Calculated properties

[PBEsol] MgAg2GeTe4 in I-42m, (100) surface, 15.8 Å film: ionization potential (IP) = 5.50 eV
[HISS] ScSe₂, nanosheet: ionization potential (IP) = 7.08 eV
[TASK] (010) Cs₂Li₃At₅ surface in C2/m, monoclinic, 7.2 Å slab: ionization potential (IP) = 5.29 eV
[r²SCAN+D3(BJ)] Hf₅S₆Se₄ in C2/m, monoclinic, nanosheet, number of layers: 1: ionization potential (IP) = 6.24 eV
[HSE06] KTlCu2Cl4 in I222, (010) surface, 11.0 Å film: ionization potential (IP) = 6.81 eV
[HSE06] (110) Pb₂Ti₃O₈ surface in C2/m, monoclinic, 16.0 Å slab: ionization potential (IP) = 5.99 eV
[HSE06] (101̄0) PbSnSSe surface in R3̄m, rhombohedral, 3.6 Å slab: ionization potential (IP) = 4.93 eV
[BLYP] (010) Sr₂Sc₂O₅ surface in C2/m, monoclinic, 4.1 Å slab: ionization potential (IP) = 3.75 eV
[PBEsol] (010) SrTa₂O₆ surface in C2/m, monoclinic, 7.7 Å slab: ionization potential (IP) = 6.44 eV
[MGGAC] At in Cmce, orthorhombic, nanosheet, number of layers: 1: ionization potential (IP) = 6.13 eV
[LDA] HfZrO4 in I41/amd, (110) surface, 5.3 Å film: ionization potential (IP) = 4.37 eV
[r²SCAN+D3(BJ)] ilmenite-type ZnGeO3 in R-3, (10-11) surface, 16.5 Å film: ionization potential (IP) = 7.31 eV
[N12] CdPSe₂S, nanosheet: ionization potential (IP) = 5.58 eV
[MS1] LuCuO2 in R-3m, (11-20) surface, 6.8 Å film: ionization potential (IP) = 4.24 eV
[r2SCAN] Ge2Si3 in C2/c, (001) surface, 12.4 Å film, hydrogen-capped: ionization potential (IP) = 4.82 eV
[rVV10] Ga₂S₃ in Cmc2₁, orthorhombic, nanosheet, layer count 2: ionization potential (IP) = 6.68 eV
[PBEsol] (001) CsHg₂GaSe₄ surface in I222, orthorhombic, 9.1 Å slab: ionization potential (IP) = 5.57 eV
[WC] (001) BaTeS₃ surface in Pnma, orthorhombic, 5.5 Å slab: ionization potential (IP) = 4.54 eV
[r2SCAN] (010) CsHgBrI₂ surface in P2₁/m, monoclinic, 10.1 Å slab: ionization potential (IP) = 6.23 eV
[r2SCAN] ScPS₄, point defect Sn_Sc in a sheet, 1 of 6 replaced: ionization potential (IP) = 5.87 eV
[rMS-RPBEl] (0001) Ca₃InN₃ surface in P6₃/m, hexagonal, 5.0 Å slab: ionization potential (IP) = 3.77 eV
[PBEsol+D3(BJ)] BaBi2O4 in R-3m, sheet, 2 layers: ionization potential (IP) = 4.58 eV
[HSE12] (112̄0) KBiTe₂ surface in R3̄m, rhombohedral, 6.8 Å slab: ionization potential (IP) = 4.73 eV
[HSE12] (001) FeSeS surface in P2₁3, cubic, 5.5 Å slab: ionization potential (IP) = 6.35 eV